| compound | case | theory | remark | result |
|---|---|---|---|---|
| OH-terminated amorphous HfO$_{2}$ (6.7 OH nm⁻²) | Cl atom (bonded to Sn, and to Hf of the surface) of intact adsorbed SnCl4, adsorbed at an areal density of 0.84/nm² | HSE06 ΔSCF on r2SCAN+rVV10 geometries | not checked against measurements; one small patch, and a learned potential made the glass | ΔBE(Cl 2p3/2) vs. Cl bonded to Sn in SnCl$_{4}$(g) -3.05 eV |
| bare Cu(111) slab | Cl atom (bonded to Ta) of intact adsorbed TaCl5, adsorbed at an areal density of 1.14/nm² | RPBE ΔSCF on r2SCAN+rVV10 geometries | not checked against measurements; a charge-transfer final state, so the main line may lie higher | ΔE$_{B}$(Cl 2p3/2) + Φ(adsorbate-free surface), relative to the average over 5 Cl bonded to Ta in gaseous TaCl$_{5}$ -3.19 eV |
| (2×2) phase of fcc-site O on Ir(111) at 1/4 ML coverage | Cl atom (bonded to Nb; Cl-Nb 2.28 Å; one of 2 alike) of intact adsorbed NbCl5, adsorbed at an areal density of 0.98/nm² | r2SCAN ΔSCF on r2SCAN+rVV10 geometries | not checked against measurements; partly dissociated, with a bond stretched by over 18%; at best metastable, as a reacted form is lower; a bond of the surface opens | ΔE$_{B}$(Cl 2p3/2) + Φ(adsorbate-free surface), relative to the average over 5 Cl bonded to Nb in gaseous NbCl$_{5}$ -2.19 eV; initial-state part of the Cl 2p3/2 shift (relative to Cl bonded to Nb in gaseous NbCl5, a mean over 5 such atoms, after adding the adsorbate-free surface's work function) -0.60 eV; final-state (screening) part of the Cl 2p3/2 shift (relative to Cl bonded to Nb in gaseous NbCl5, a mean over 5 such atoms, after adding the adsorbate-free surface's work function) -1.59 eV |
| hydroxylated ($\bar{1}$11) surface of monoclinic ZrO$_{2}$ with 4.5 bridging OH groups per nm² | Cl atom (bonded to Zr of the surface; one of 2 alike) of reacted PCl3 (split into ClP (on O) and 2 × Cl (on Zr)), adsorbed at an areal density of 0.75/nm² | r2SCAN ΔSCF on r2SCAN+rVV10 geometries | not checked against measurements; other products may be lower | ΔBE(Cl 2p3/2) vs. Cl bonded to P in PCl$_{3}$(g) -4.30 eV; initial-state contribution to the chlorine 2p3/2 chemical shift from chlorine bonded to phosphorus in PCl$_{3}$ vapour -2.85 eV; final-state term of ΔBE(Cl 2p3/2) vs. gas-phase PCl$_{3}$ (reference Cl bonded to P) -1.45 eV |
| dimerized Si(100) (2×1) fully covered by OH/H pairs, one per dimer, with the OH groups in line along one side of the row | Cl atom (bonded to Sn; Cl-Sn 2.34 Å) of intact adsorbed SnCl4, adsorbed at an areal density of 0.85/nm² | r2SCAN ΔSCF on r2SCAN+rVV10 geometries | not checked against measurements; the surface is metastable, as it has a lower form; at best metastable, as a reacted form is lower; less sure, as electrons probably drifted into a level that the hole pulls down | ΔBE(Cl 2p3/2) vs. Cl bonded to Sn in SnCl$_{4}$(g) -2.90 eV; final-state term of ΔBE(Cl 2p3/2) vs. gas-phase SnCl$_{4}$ (reference Cl bonded to Sn) -1.41 eV |
| (111)-oriented CoSi$_{2}$ with a bare surface ending in the atomic planes Si, Co, Si | Cl atom (in Cl5W; bonded to W; Cl-W 2.27 Å; one of 2 alike) of reacted WCl6 (split into Cl5W (on Co and Si) and Cl (on Si)), adsorbed at an areal density of 0.91/nm² | r2SCAN ΔSCF on r2SCAN+rVV10 geometries | not checked against measurements; other products may be lower | Cl 2p3/2 binding energy shift relative to Cl bonded to W in gas-phase WCl$_{6}$ (work function of the adsorbate-free surface added) -2.45 eV; Cl 2p3/2 BE shift, initial-state part (adsorbate-free surface WF added, reference: Cl bonded to W in gas-phase WCl$_{6}$) -0.11 eV; electronic relaxation part of the work-function-corrected chlorine 2p3/2 XPS shift vs. Cl attached to W in WCl$_{6}$ vapour (Φ of the adsorbate-free surface added) -2.34 eV |
| hydroxylated wurtzite ZnO(0001), with 5.6 bridging OH per nm² | Cl atom (in ClHOSn; bonded to Sn) of the adsorbed product of the step O-SnCl3* + H2O → O-SnCl2(OH)* + HCl (earlier: SnCl4 binds at O-H and loses Cl as HCl), coverage 0.92 per nm² | HSE06 ΔSCF on r2SCAN+rVV10 geometries | not checked against measurements; the slab has an unscreened polarization field; the product may have lower forms; less sure, as electrons probably drifted into a level that the hole pulls down | ΔBE(Cl 2p3/2) vs. Cl bonded to Sn in SnCl$_{4}$(g) -3.97 eV |
| bare, unpassivated (10$\bar{1}$0) AlN | Cl atom (in Cl4Ta; bonded to Ta) of reacted TaCl5 (split into Cl4Ta (on Al and N) and Cl (on Al)), adsorbed at an areal density of 1.08/nm² | HSE06 ΔSCF on r2SCAN+rVV10 geometries | not checked against measurements; other products may be lower | Cl 2p3/2 chemical shift referenced to gas-phase TaCl$_{5}$, mean of 5 Cl bonded to Ta -2.58 eV |
| amorphous Si$_{3}$N$_{4}$ surface with F and NH densities of 4.3 and 4.3 nm⁻², respectively | Cl atom (bonded to Al; one of 3 alike) of intact adsorbed AlCl3, adsorbed at an areal density of 0.86/nm² | PBEsol ΔSCF on r2SCAN+rVV10 geometries | not checked against measurements; one small patch, and a learned potential made the glass; the surface is metastable, as it has a lower form | ΔBE(Cl 2p3/2) vs. Cl bonded to Al in AlCl$_{3}$(g) -2.73 eV |